Simulation summary

At the r2SCAN+rVV10 level, tetragonal BaHfN2 in P4/nmm shows a volume of 17.7 Å³ per atom. According to r2SCAN+D4, rhombohedral Lu2BiSbS6 in R3 has a volume of 25.1 Å³ per atom.